| formula | system | theory | remark | result |
|---|---|---|---|---|
| amorphous In-Zn-O with In:Zn = 2:1 | O atom (bonded to 2 In and 2 Zn; 2.95 Å from the defect) at an O vacancy holding two H (charge +2; as one H on metal and a hydroxyl; the missing O was bonded to 4 In; nearest metals In at 1.9 Å, In at 2.4 Å, In at 2.5 Å, In at 2.9 Å and Zn at 3.5 Å) | r2SCAN | such values missed their lab check; a learned potential made the glass; the sign means little, as η is near 1 | ¹⁷O QCC (C_Q) 1.40 MHz; η$_{Q}$ 0.91 |
| amorphous In-Ga-Zn oxide (In:Ga:Zn = 4:1:1) | O atom (bonded to 2 In and 1 Ga at 1.84 to 2.16 Å), defect-free, quenched sample 5 | r2SCAN with semicore states | such values missed their lab check; a learned potential made the glass | ¹⁷O QCC (C_Q) 3.81 MHz |
| amorphous In-Ga-Zn-O (In:Ga:Zn = 2:1:3) | O atom (bonded to 1 Ga and 3 Zn; 3.12 Å from the defect) at an O vacancy holding one H (charge -1; as H on metal; the missing O was bonded to 2 In and 1 Ga; nearest metals In at 1.9 Å, Ga at 1.9 Å, In at 2.4 Å, Zn at 2.6 Å and Zn at 3.3 Å) | LAK on r2SCAN geometries | such values missed their lab check; a learned potential made the glass; it may ionize in a larger cell; metals trap two of the electrons, and in HSE06 such forms are almost never as stable as charge +1 | ¹⁷O QCC (C_Q) -3.16 MHz |
| amorphous In-Ga-O with In:Ga = 1:1 | O atom (bonded to 1 In and 2 Ga; 2.91 Å from the defect) at an O vacancy with one H 2.1 Å away (charge -1; as H on metal; the missing O was bonded to 3 Ga; the metals nearest to the vacant site are Ga at 1.7 Å, In at 1.7 Å, Ga at 2.7 Å, Ga at 3.3 Å and Ga at 3.4 Å) | HSE06 on r2SCAN geometries | such values missed their lab check; a learned potential made the glass; metals trap two of the electrons, and in HSE06 such forms are almost never as stable as charge +1; includes a lasting rearrangement of the glass | ¹⁷O QCC (C_Q) 5.64 MHz |
| amorphous In-Ga-Zn oxide (In:Ga:Zn = 1:3:6) | O atom (bonded to 1 In and 3 Zn; 3.47 Å from the defect) at an O vacancy holding one H (charge +1; as H on metal; the missing O was bonded to 1 Ga and 3 Zn; nearest metals Zn at 1.7 Å, Zn at 2.1 Å, Ga at 2.7 Å, Zn at 2.7 Å and Ga at 3.5 Å) | HSE06 on r2SCAN geometries | such values missed their lab check; a learned potential made the glass | ¹⁷O QCC (C_Q) -0.98 MHz |
| amorphous In-Ga-O with In:Ga = 1:5 | O atom (bonded to 2 Ga; to 3 Ga without the defect; 1.68 Å from the defect) at an O vacancy with two H 4.2 and 7.2 Å away (charge +2; as one H on metal and a hydroxyl; the missing O was bonded to 3 Ga; the metals nearest to the vacant site are Ga at 1.9 Å, Ga at 2.2 Å, Ga at 2.3 Å, Ga at 3.0 Å and Ga at 3.0 Å) | HSE06 on r2SCAN geometries | such values missed their lab check; a learned potential made the glass | ¹⁷O QCC (C_Q) 6.12 MHz |
| amorphous In-Ga-Zn-O (In:Ga:Zn = 1:4:1) | O atom (bonded to 1 In and 2 Ga; 2.69 Å from the defect) at an O vacancy holding two H (charge +2; as one H on metal and a hydroxyl; the missing O was bonded to 1 In, 1 Ga and 1 Zn; nearest metals Ga at 2.1 Å, Zn at 2.2 Å, In at 2.7 Å, Ga at 2.8 Å and Zn at 3.1 Å) | r2SCAN | such values missed their lab check; a learned potential made the glass | ¹⁷O QCC (C_Q) 5.95 MHz; η$_{Q}$ 0.21 |
| amorphous InGaZnO4 of low density (5.53 g/cm³) | O atom (bonded to 1 In, 1 Ga and 1 Zn; 2.93 Å from the defect) at an O vacancy with one H 4.3 Å away (charge +1; as H on metal; the missing O was bonded to 3 Ga and 1 Zn; the metals nearest to the vacant site are Ga at 2.1 Å, Zn at 2.2 Å, Ga at 2.4 Å, Ga at 2.5 Å and Ga at 3.1 Å) | r2SCAN | such values missed their lab check; a learned potential made the glass; the structure isn't a minimum in HSE06 | ¹⁷O QCC (C_Q) 5.65 MHz; η$_{Q}$ 0.25 |
| amorphous In-Ga-Zn-O (In:Ga:Zn = 3:1:1) | O atom (bonded to 1 In, 1 Ga and 2 Zn; 4.00 Å from the defect) at an O vacancy (charge +2; the missing O was bonded to 2 In and 1 Ga; nearest metals Ga at 1.8 Å, In at 2.0 Å, In at 2.5 Å, In at 3.4 Å and Zn at 3.5 Å) | HSE06 on r2SCAN geometries | such values missed their lab check; a learned potential made the glass; includes a lasting rearrangement of the glass | ¹⁷O QCC (C_Q) -2.87 MHz |
| amorphous In-Ga-Zn oxide (In:Ga:Zn = 2:3:1) | O atom (bonded to 3 Ga; 2.61 Å from the defect) at an O vacancy with one H 2.0 Å away (charge -1; as H on metal; the missing O was bonded to 1 In and 2 Ga; the metals nearest to the vacant site are In at 1.5 Å, Ga at 2.0 Å, Ga at 2.6 Å, Zn at 3.3 Å and Ga at 3.4 Å) | HSE06 on r2SCAN geometries | such values missed their lab check; a learned potential made the glass; it may ionize in a larger cell; metals trap two of the electrons, and in HSE06 such forms are almost never as stable as charge +1 | ¹⁷O QCC (C_Q) 4.99 MHz |
| amorphous Ga2O3 | O atom (bonded to 3 Ga; 2.89 Å from the defect) at an O vacancy holding two H (charge 0; as two H on metals; the missing O was bonded to 3 Ga; nearest metals Ga at 1.6 Å, Ga at 2.0 Å, Ga at 2.1 Å, Ga at 3.0 Å and Ga at 3.6 Å) | LAK on r2SCAN geometries | such values missed their lab check; a learned potential made the glass | ¹⁷O QCC (C_Q) 4.38 MHz |
| amorphous In-Zn-O with In:Zn = 1:2 | O atom (bonded to 1 In and 3 Zn; 3.68 Å from the defect) at interstitial H (charge -1; as H on metal; nearest metals Zn at 1.7 Å, Zn at 1.7 Å, Zn at 2.6 Å, Zn at 2.7 Å and Zn at 2.9 Å) | r2SCAN | such values missed their lab check; a learned potential made the glass; usually not the lowest form at this charge; includes a lasting rearrangement of the glass | ¹⁷O QCC (C_Q) -1.11 MHz; η$_{Q}$ 0.41 |
| amorphous In-Zn-O with In:Zn = 1:3 | O atom (bonded to 1 In and 3 Zn; to 1 In and 2 Zn without the defect; 3.52 Å from the defect) at interstitial H (charge -1; as a hydroxyl; nearest metals Zn at 2.2 Å, Zn at 2.4 Å, Zn at 2.5 Å, Zn at 2.5 Å and Zn at 2.6 Å) | LAK on r2SCAN geometries | such values missed their lab check; a learned potential made the glass; it may ionize in a larger cell; metals trap two of the electrons, and in HSE06 such forms are almost never as stable as charge +1 | ¹⁷O QCC (C_Q) -2.43 MHz |
| amorphous In-Zn-O with In:Zn = 1:5 | O atom (bonded to 1 In and 3 Zn; 2.95 Å from the defect) at interstitial H (charge -1; as a hydroxyl; nearest metals Zn at 2.5 Å, Zn at 2.5 Å, Zn at 2.5 Å, Zn at 2.6 Å and Zn at 3.1 Å) | LAK on r2SCAN geometries | such values missed their lab check; a learned potential made the glass; it may ionize in a larger cell; metals trap two of the electrons, and in HSE06 such forms are almost never as stable as charge +1; the sign means little, as η is near 1 | ¹⁷O QCC (C_Q) 1.54 MHz |
| amorphous In-Ga-Zn oxide (In:Ga:Zn = 3:2:1) | O atom (bonded to 4 In; 2.48 Å from the defect) at an O vacancy (charge +2; the missing O was bonded to 4 In; nearest metals In at 2.2 Å, In at 2.4 Å, In at 2.5 Å, In at 2.5 Å and In at 3.0 Å) | LAK on r2SCAN geometries | such values missed their lab check; a learned potential made the glass | ¹⁷O QCC (C_Q) -2.85 MHz |
| amorphous In-Zn oxide (In:Zn = 5:1) | O atom (bonded to 2 In and 1 Zn; to 2 In and 2 Zn without the defect; 2.73 Å from the defect) at an O vacancy holding one H (charge -1; as H on metal; the missing O was bonded to 4 In; nearest metals In at 1.7 Å, In at 2.4 Å, In at 2.4 Å, In at 2.8 Å and Zn at 3.4 Å) | HSE06 on r2SCAN geometries | such values missed their lab check; a learned potential made the glass; metals trap two of the electrons, and in HSE06 such forms are almost never as stable as charge +1 | ¹⁷O QCC (C_Q) 4.22 MHz |
| amorphous In-Ga oxide (In:Ga = 1:2) | O atom (bonded to 1 In and 3 Ga; 3.73 Å from the defect) at an O vacancy (charge 0; the missing O was bonded to 3 In and 1 Ga; nearest metals Ga at 1.8 Å, In at 2.0 Å, In at 2.0 Å, In at 2.8 Å and In at 3.6 Å) | HSE06 on r2SCAN geometries | such values missed their lab check; a learned potential made the glass | ¹⁷O QCC (C_Q) -2.26 MHz |
| a-In$_{2}$O$_{3}$ | O atom (bonded to 3 In; 3.58 Å from the defect) at interstitial H (charge -1; as a hydroxyl; nearest metals In at 2.6 Å, In at 2.7 Å, In at 2.7 Å, In at 2.8 Å and In at 2.9 Å) | LAK on r2SCAN geometries | such values missed their lab check; a learned potential made the glass; it may ionize in a larger cell; metals trap two of the electrons, and in HSE06 such forms are almost never as stable as charge +1; includes a lasting rearrangement of the glass | ¹⁷O QCC (C_Q) 5.00 MHz |
| amorphous Ga-Zn oxide (Ga:Zn = 1:2) | O atom (bonded to 1 Ga and 3 Zn; 3.09 Å from the defect) at interstitial H (charge -1; as H on metal; nearest metals Zn at 1.6 Å, Zn at 1.6 Å, Ga at 3.0 Å, Zn at 3.5 Å and Zn at 3.6 Å) | LAK on r2SCAN geometries | such values missed their lab check; a learned potential made the glass; usually not the lowest form at this charge; includes a lasting rearrangement of the glass | ¹⁷O QCC (C_Q) -2.47 MHz |
| amorphous In-Ga-Zn-O (In:Ga:Zn = 5:1:6) | O atom (bonded to 2 In and 1 Zn; 1.50 Å from the defect) at interstitial H (charge +1; as a hydroxyl; nearest metals In at 2.4 Å, Zn at 2.5 Å, In at 2.6 Å, In at 2.7 Å and In at 3.0 Å) | r2SCAN | such values missed their lab check; a learned potential made the glass | ¹⁷O QCC (C_Q) 2.36 MHz; η$_{Q}$ 0.21 |
| amorphous Ga-Zn-O with Ga:Zn = 1:1 | O atom (bonded to 3 Ga; 3.95 Å from the defect) at interstitial H (charge +1; as a hydroxyl; nearest metals Zn at 2.4 Å, Zn at 2.4 Å, Zn at 2.6 Å, Ga at 2.7 Å and Zn at 2.7 Å) | HSE06 on r2SCAN geometries | such values missed their lab check; a learned potential made the glass; includes a lasting rearrangement of the glass | ¹⁷O QCC (C_Q) 6.57 MHz |
| amorphous In-Ga-O with In:Ga = 2:1 | O atom (bonded to 2 In and 1 Ga at 2.01 to 2.11 Å), melt-quench model no. 3, without defects | r2SCAN with semicore states | such values missed their lab check; a learned potential made the glass | ¹⁷O QCC (C_Q) 3.51 MHz |
| amorphous Ga-Zn-O with Ga:Zn = 2:1 | O atom (bonded to 2 Ga and 1 Zn; 3.21 Å from the defect) at an O vacancy (charge +2; the missing O was bonded to 2 Ga and 1 Zn; nearest metals Ga at 2.1 Å, Zn at 2.1 Å, Ga at 2.5 Å, Zn at 2.8 Å and Ga at 3.1 Å) | LAK on r2SCAN geometries | such values missed their lab check; a learned potential made the glass; includes a lasting rearrangement of the glass | ¹⁷O QCC (C_Q) 4.78 MHz |
| amorphous In-Ga oxide (In:Ga = 3:1) | O atom (bonded to 3 In; 3.32 Å from the defect) at an O vacancy holding two H (charge +2; as one H on metal and a hydroxyl; the missing O was bonded to 2 In and 2 Ga; nearest metals Ga at 1.8 Å, In at 2.4 Å, Ga at 2.4 Å, In at 2.4 Å and Ga at 3.4 Å) | HSE06 on r2SCAN geometries | such values missed their lab check; a learned potential made the glass; the sign means little, as η is near 1 | ¹⁷O QCC (C_Q) 4.12 MHz |
| amorphous In-Ga-Zn-O (In:Ga:Zn = 10:1:1) | O atom (bonded to 4 In at 2.06 to 2.25 Å), melt-quench model no. 5, without defects | LAK on r2SCAN geometries | such values missed their lab check; a learned potential made the glass; the sign means little, as η is near 1 | ¹⁷O QCC (C_Q) 1.33 MHz |
| amorphous In-Ga-Zn-O (In:Ga:Zn = 1:1:2) | O atom (bonded to 1 Ga and 2 Zn; 2.90 Å from the defect) at an O vacancy holding two H (charge 0; as two H on metals; the missing O was bonded to 1 Ga and 2 Zn; nearest metals Ga at 1.9 Å, Zn at 1.9 Å, Zn at 2.1 Å, Zn at 3.1 Å and Ga at 3.3 Å) | r2SCAN | such values missed their lab check; a learned potential made the glass | ¹⁷O QCC (C_Q) 4.26 MHz; η$_{Q}$ 0.43 |
| amorphous In-Ga-Zn oxide (In:Ga:Zn = 1:2:1) | O atom (bonded to 1 In, 1 Ga and 1 Zn; to 2 In, 1 Ga and 1 Zn without the defect; 3.02 Å from the defect) at interstitial H (charge -1; as a hydroxyl; nearest metals Zn at 2.3 Å, Zn at 2.4 Å, Zn at 2.6 Å, Ga at 2.8 Å and Ga at 3.5 Å) | r2SCAN | such values missed their lab check; a learned potential made the glass; metals trap two of the electrons, and in HSE06 such forms are almost never as stable as charge +1; includes a lasting rearrangement of the glass | ¹⁷O QCC (C_Q) 4.64 MHz; η$_{Q}$ 0.48 |
| amorphous Ga-Zn-O with Ga:Zn = 5:1 | O atom (bonded to 3 Ga; 3.07 Å from the defect) at interstitial H (charge +1; as a hydroxyl; nearest metals Ga at 2.4 Å, Ga at 2.4 Å, Ga at 2.6 Å, Zn at 2.7 Å and Zn at 3.1 Å) | LAK on r2SCAN geometries | such values missed their lab check; a learned potential made the glass | ¹⁷O QCC (C_Q) 5.37 MHz |
| amorphous In-Ga-Zn-O (In:Ga:Zn = 1:3:2) | O atom (bonded to 1 In, 1 Ga and 1 Zn at 1.82 to 2.08 Å), melt-quench model no. 8, without defects | r2SCAN with semicore states | such values missed their lab check; a learned potential made the glass | ¹⁷O QCC (C_Q) 4.36 MHz |
| amorphous In-Ga-Zn-O (In:Ga:Zn = 3:1:2) | O atom (bonded to 1 In and 2 Ga; 2.65 Å from the defect) at an O vacancy holding one H (charge -1; as H on metal; the missing O was bonded to 1 In and 2 Zn; nearest metals Zn at 1.8 Å, In at 1.9 Å, Zn at 1.9 Å, In at 3.1 Å and Ga at 3.5 Å) | LAK on r2SCAN geometries | such values missed their lab check; a learned potential made the glass; it may ionize in a larger cell; metals trap two of the electrons, and in HSE06 such forms are almost never as stable as charge +1 | ¹⁷O QCC (C_Q) 4.39 MHz |